First-principles data

gas-phase dissociation Zr(NH2)3(NMe2) → Zr(NH2)3 + NMe2 / ωB97M-V//ωB97X-D3(BJ) (remark: not checked against measurements) / ΔE_diss(0 K) 3.73 eV
Ir in Fm-3m, Cd on Ir's site / LAK + defect scattering theory / Δρ0/c in the dilute limit 4.13 μΩ cm per at.%
removal of NH2 from gaseous MoCl2(NH2) to leave MoCl2 / PBE0-D3(BJ)//ωB97X-D3(BJ) (remark: not checked against measurements) / ΔE_diss(0 K) 3.60 eV
Ru(0001), with a quarter layer of O in hcp hollows (2×2), Cl atom (bonded to Si, and to Ru of the surface; Cl-Si 2.20 Å, Cl-surface Ru 2.56 Å) of intact adsorbed Si2Cl6, coverage 0.99 per nm² / r2SCAN ΔSCF on r2SCAN+rVV10 geometries (remark: not checked against measurements; at best metastable, as a reacted form is lower) / Cl 2p3/2 binding energy plus the adsorbate-free surface's work function minus the 2p3/2 binding energy of Cl bonded to Si in gaseous Si2Cl6 -2.20 eV / Cl 2p3/2 binding-energy shift excluding final-state relaxation, relative to Cl bound to Si in gaseous Si2Cl6 and aligned to the vacuum level by adding the adsorbate-free work function 0.39 eV / final-state term of ΔBE(Cl 2p3/2) vs. Cl bonded to Si in gas-phase Si2Cl6, after adding the work function Φ of the adsorbate-free surface -2.59 eV
AlN(10-10) surface with every topmost Al capped by one NH2 and every topmost N by one H, N atom (in C6H18HfN3; bonded to 2 C and Hf; one of 3 alike) of the adsorbed product of the step N-H* + Hf(NMe2)4 → N-Hf(NMe2)3* + HNMe2, coverage 1.08 × 10¹⁴ cm⁻² / HSE06 ΔSCF on r2SCAN+rVV10 geometries (remark: not checked against measurements; the product may have lower forms) / shift of the nitrogen 1s binding energy from that of nitrogen bonded to 2 C and one Hf in tetrakis(dimethylamino)hafnium vapour -1.59 eV
non-crystalline SiCN hydrogenated to 39 at.% H (cell formula Si36N22C28H54), reaction Si-N + HCl → Si-Cl + H-N of one molecule with one Si-N bond, averaged over 3 representative bonds / PBE0-D3(BJ) on r2SCAN+rVV10 geometries (remark: the same calculation in r2SCAN+rVV10 missed its lab check on reaction energies; the glass is a bond-switching model; many such bonds gave no path) / ΔE_rxn (vs. free molecule + empty glass, negative = favourable) -0.62 eV
orthorhombic CaPtIn2 in Cmcm, DFT-r2SCAN optimised structure, a0 < c0 < b0 / HSE06 + Boltzmann transport with a constant mean free path (remark: the same calculation in r2SCAN missed its lab check) / Hall carrier concentration nH at 295 K (from the magnitude of the mean RH) 16.7 ×10²² cm⁻³ / Hall mobility at 295 K divided by the mean free path in nm 0.243 cm2/V·s
gaseous tetramethoxysilane (Si(OMe)4), C atom (bonded to 3 H and O; one of 4 alike), isolated gas-phase molecule / r2SCAN ΔSCF on r2SCAN+rVV10 geometries / binding energy Eb of the carbon 1s level with respect to the vacuum level on a scale anchored to one measured peak 292.24 eV / C 1s BE shift from C with 4 bonded H neighbors in CH4 vapor 1.40 eV / C 1s binding-energy shift excluding final-state relaxation, relative to C coordinated to 4 H in gaseous CH4 1.79 eV / screening term in ΔEB(C 1s) relative to C bound to 4 H in CH4(g) -0.39 eV
splitting of an adsorbed N2 molecule into 2 N adatoms on W(110) / r2SCAN+rVV10//rev-vdW-DF2 (remark: the same calculation in rev-vdW-DF2 missed its lab check) / activation energy (Ea) relative to the adsorbed reactant state 0.43 eV / energy of the activated complex relative to the reactant in the gas phase -1.60 eV
amorphous multicomponent oxide with In, Ga and Zn cations in a mole ratio of 3:1:1, O atom (bonded to 2 In and 1 Ga at 1.86 to 2.16 Å), defect-free, melt-quenched sample 2 / r²SCAN (remark: such values missed their lab check; a learned potential made the glass) / ¹⁷O quadrupolar coupling constant C_Q 2.08 MHz / EFG asymmetry parameter η 0.42
Pca2₁ Hf0.5Zr0.5O2 with 3.12% Ba on cation sites, compensated by vacancies on 1.56% of O sites, (111) thin film under 0% biaxial strain, one quasirandom Zr16Hf15BaO63 supercell / r2SCAN+rVV10 / effective coordination of Ba atoms 7.0 / average length of bonds to Ba 2.596 Å / effective coordination of Hf atoms 6.7 / average length of bonds to Hf 2.129 Å / effective coordination of Zr atoms 6.6 / average length of bonds to Zr 2.143 Å
gas-phase reaction Fe(iPrCp)2 → Fe(iPrCp) + iPrCp / r2SCAN-D4//PBE0-D3(BJ) (remark: not checked against measurements; a ground state's spin is unsure) / bond dissociation enthalpy (BDE) at 298 K 451.2 kJ mol⁻¹
gaseous HfCl3(Me-amd), name: trichloro(N,N'-dimethylacetamidinato)hafnium / ωB97X-D3(BJ) / shortest Hf–Cl bond length (central atom to ligand) 2.344 Å / maximum centre-to-ligand Hf–Cl distance 2.375 Å / shortest Hf–N bond length (central atom to ligand) 2.157 Å / maximum centre-to-ligand Hf–N distance 2.203 Å / smallest angle between two Hf–Cl bonds at the same Hf atom 101 deg / largest Cl–Hf–Cl bond angle 113 deg
rhombohedral IGZO in R3m, substitutional Ta on the In site, orientationally averaged, ordered configuration, 1×10²⁰ cm⁻³ defects in the +2 charge state, without scattering by free carriers / HSE06 (partly with r2SCAN force constants) + T-matrix and Boltzmann transport (remark: the same calculation in r2SCAN missed its lab check on dopants that give free carriers; the defect's scattering is probably a little low; the real, disordered material conducts heat much less well) / lattice thermal conductivity κL at 200 K 32.4 W/m·K / lattice thermal conductivity κL at 400 K 14.9 W/m·K / lattice thermal conductivity κL at 600 K 9.80 W/m·K
SiCl3CH3(ads) → CH3(ads) + SiCl3(ads) on IrSi(011) with Si termination, axes b < a < c / rev-vdW-DF2 (remark: this method missed its lab check; only an estimate, as no saddle converged) / activation energy (Ea) relative to the adsorbed reactant state 1.17 eV / energy of the activated complex relative to the reactant in the gas phase 0.69 eV
gas-phase reaction GeH3(NEt2) → GeH3(NHEt) + C2H4 / CCSD(T)//PBE0-D3(BJ) (remark: not checked against measurements) / reaction enthalpy at 298 K 69.9 kJ mol⁻¹
sublimation Zn2(C7H14NS2)4(s) → Zn2(C7H14NS2)4(g) (C7H14NS2 has SMILES CCCCCCNC(=S)[S-]), molecular crystal, space group P-1, Z = 1 in the primitive cell / PBE0-D4//rev-vdW-DF2 (remark: the same calculation in rev-vdW-DF2 missed its lab check on differences between like compounds) / sublimation energy excluding zero-point and thermal contributions 322.2 kJ mol⁻¹ / subl. enthalpy (298 K, ΔE_static − 2RT approximation) 317.3 kJ mol⁻¹ / D4 contribution to ΔE_sub (static) 308.9 kJ mol⁻¹
amorphous SiO2 with an orthorhombic Hf0.5Zr0.5O2(100) overlayer, Zr atom (bonded to 6 O at 2.08 to 2.56 Å; 1.7 Å from the defect's centre; 6.3 Å into the orthorhombic Hf0.5Zr0.5O2 from the interface) at an O vacancy (charge -2; 5.7 Å into the orthorhombic Hf0.5Zr0.5O2 from the interface) in a stack / r2SCAN ΔSCF on HSE06 geometries (remark: atoms' shifts narrowly missed their lab check; one small model of the interface; the alloy is an ordered stand-in) / Zr 3d CLS vs. the same atom with the defect absent -2.37 eV
gas-phase reaction Al(hfac)(CH3)2 → Al(CF2C(O)CHC(CF3)O)(CH3) + CH3F, hfac: hexafluoroacetylacetonate / PBE0-D3(BJ) (remark: not checked against measurements) / reaction enthalpy at 298 K 142.9 kJ mol⁻¹ / reaction entropy at 298 K and 1 bar 160 J/(mol K)
Pca21-phase ZrO2 with Ge on 6.25% of cation sites, the Ge dopants taking adjacent cation planes normal to the polar phase's c axis in succession, uniform P → −P switching, polar ↔ spacer layer conversion, unstressed Zr30Ge2O64 cell / r²SCAN (remark: not checked against measurements) / polarisation switching barrier 6.9 meV per formula unit / ΔE between final and initial polarization states, E_final − E_initial, with dopants kept on their original sites -11.9 meV per formula unit / spontaneous polarisation along c, taken as half the switched charge 41.3 μC cm⁻²
reaction H2* → 2 H* on Si-terminated C49-TiSi2(021) (axes a < c < b) / rev-vdW-DF2 (remark: not checked against measurements) / reaction energy for separately adsorbed reactants and products -0.77 eV
Ca and Ge co-doped wurtzite AlN (25% and 25% of cation sites, respectively), fully relaxed, single Al24Ca12Ge12N48 SQS / r2SCAN+rVV10 / volumetric mass density 3.829 g cm⁻³ / effective polar phonon frequency perpendicular to the c axis 516 cm-1 / c-axis effective polar phonon wavenumber 487 cm-1
α-cristobalite SiO2(101) surface with 4.9 single silanol groups per nm², C atom (in C8H22HfN3; bonded to 3 H and C; one of 4 alike) of the adsorbed product of the step O-Hf(NEt2)3* + NH3 → O-Hf(NH2)(NEt2)2* + HNEt2 (earlier: Hf(NEt2)4 binds at O-H and loses NEt2 as HNEt2), coverage 0.61 × 10¹⁴ cm⁻² / HSE06 ΔSCF on r2SCAN+rVV10 geometries (remark: not checked against measurements; the product may have lower forms) / core-level C 1s binding-energy shift (relative to C bonded to 3 H and C in gaseous Hf(NEt2)4) -0.05 eV
reaction Mo(PhEt)2* → Mo(cyclo[C(CHCH3)CHCHCHCHCH])(PhEt)* + H* on Mo(110) precovered with 9.1 H per nm², 1.75 nm² cell, PhEt: ethylbenzene / RPBE//rev-vdW-DF2 / transition-state energy relative to that on the clean surface, both referenced to the gas phase 0.30 eV
gas-phase dissociative electron attachment e⁻ + SeH(NEtMe) → Se(NEtMe)⁻ + H / r2SCAN-D4//ωB97X-D3(BJ) (remark: not checked against measurements) / 0 K thermochemical limit for the reaction 1.24 eV
cubic germanium in Fd-3m, sheared along [11-2] on the (111) plane with hydrostatic pressure held at 4 GPa, remaining stresses relaxed, stress and strain referenced to the hydrostatically compressed crystal / r²SCAN / relative volume change at 1.4% shear strain 0.0 % / relative volume change at 3.5% shear strain 0.0 % / relative volume change at 7% shear strain -0.1 % / relative volume change at 10.5% shear strain -0.1 % / relative volume change at 14% shear strain -0.3 % / relative volume change at 17.5% shear strain -0.6 %
interstitial Si in amorphous Ti37Al27C36, geometry-optimized from the largest cavities, site average / PBEsol on r2SCAN geometries (remark: the same calculation in r2SCAN missed its lab check; a learned potential made the glass; single hops understate the barrier to diffusion) / min Em (single hop) 1.30 eV / saddle-point solution energy of the lowest-barrier hop vs. bulk Si 1.18 eV
alpha-Al2O3 in R-3c, Be on Al's site, charge +1, C1 but nearly C3 symmetry, local vibrational mode: the highest of 2 / RPBE at r2SCAN's lattice (remark: its lab check passed, but had no case like this; may lie within the host's longitudinal optical band) / mode frequency (harmonic) 912 cm-1
SiH2(NHtBu)2 adsorbed on TiN(111), with a full layer of O in the places of the next N, and H on one O in three, coverage 0.62 per nm², intact / vdW-DF2 (remark: not checked against measurements; an idealized termination) / adsorption energy, defined as E(adsorbate/surface) − E(surface) − E(free adsorbate) -1.08 eV
otherwise unpassivated Si(001)-(2×1), reaction In(CH3)2* → InCH3* + CH3* (decomposition of an adsorbed fragment; the group's CH3 moves to a surface Si atom that is three or more bonds from its site, and its In atom bonds to a surface Si atom that is two bonds from its site) at the two atoms of one dimer (Si-In(CH3)2 and Si-CH3), 2.36 nm² supercell / r2SCAN+rVV10 (remark: the surface rearranged as it relaxed) / zero-point vibrational energy correction to the barrier height -0.02 eV
free-standing (001) slab of polar orthorhombic (Pca21) HfO2 with 6 cation layers, biaxially strained by +1.5%, bare surfaces, polar axis [001], surface polarity assigned as cut / r2SCAN on r2SCAN+rVV10 geometries (remark: not checked against measurements; the film left that phase as it relaxed, and what it became depends on the search) / slab excess energy over the equally strained bulk, divided by the combined area of both faces 1.592 J m⁻² / energy relative to the unstrained bulk monoclinic (P21/c) phase 524.0 meV per cation / vacuum-level shift on going from the negatively to the positively polarised face 0.00 eV
rutile TiO2 (111)[1-10] symmetric tilt grain boundary / HSE (remark: not checked against measurements; may depend on the cell's size) / work of separation, W_sep 1.62 J m⁻²